Computed values

formula & symmetry & theory & remark & magnetization M [μB per atom] \\
\hline
CaLa$_{11}$In$_{8}$Ga$_{12}$O$_{48}$ & F222 & r2SCANh & the magnetic order is undecided & 0.01 \\
Sr$_{3}$Pd$_{4}$In$_{4}$ & I$\bar{4}$3m & DFT (r2SCAN) & - & 0.00 \\
Ga$_{4}$GeS$_{4}$ & Pa$\bar{3}$ & DFT (r2SCAN) & - & 0.00 \\
NiAl24B7N32 & P1 & DFT (r2SCAN) & the magnetic order is undecided & 0.05 \\
MoSi31 & Cm & DFT (r2SCAN) & the magnetic order is undecided & 0.06 \\
Bi$_{4}$Rh$_{3}$IrS$_{4}$ & R3 & DFT (r2SCAN) & - & 0.00 \\
Mn$_{15}$SnO$_{4}$F$_{24}$ & Cm & r2SCAN+U & the magnetic order is undecided & 0.11 \\
BaAu2Bi4 & P42/mnm & r2SCAN+rVV10 & - & 0.00 \\
Mn$_{2}$SnCl$_{6}$ & P$\bar{3}$1m & r2SCAN+U+rVV10 & - & 0.00 \\
KLaTiO$_{4}$ & P4/nmm & hybrid DFT (HSE06) & - & 0.00 \\
Sr$_{2}$FeWO$_{6}$ (strontium iron tungstate) & P2$_{1}$/c & hybrid DFT (HSE06) & - & 0.00 \\
LTT La$_{2}$NiO$_{4}$ & - & hybrid DFT (HSE06) & - & 0.00 \\
Hg$_{15}$Cd$_{16}$MoO$_{16}$Se$_{16}$ & P1 & DFT (r2SCAN) & the magnetic order is undecided & 0.05 \\
Al2TeSe2 & I41md & r2SCAN+rVV10 & - & 0.00 \\
Pd$_{6}$S & P4/mmm & DFT (r2SCAN) & - & 0.00 \\
DyNbO$_{4}$ (dysprosium niobate) & C2/c & hybrid DFT (HSE06) & 4f moments left out & 0.00 \\
Gd$_{3}$CuO$_{6}$ & Cmc2$_{1}$ & DFT (r2SCAN) & the magnetic order is undecided & 1.90 \\
CsCl-type CoSi & Pm-3m & DFT (r2SCAN) & - & 0.46 \\
ZrTi$_{2}$N & P6$_{3}$/mmc & DFT (r2SCAN) & - & 0.00 \\
Sc2HfO5 & Cmcm & DFT (r2SCAN) & - & 0.00 \\
SrLa7Y24O48 & P-1 & hybrid DFT (HSE06) & the magnetic order is undecided & 0.01 \\
YSc$_{2}$Te & Cmcm & DFT (r2SCAN) & - & 0.23 \\
TlBiTe$_{2}$ (thallium bismuth telluride) & R$\bar{3}$m & DFT (r2SCAN) & - & 0.00 \\
CdZn2Se2S & Cmc21 & r2SCAN+rVV10 & - & 0.00 \\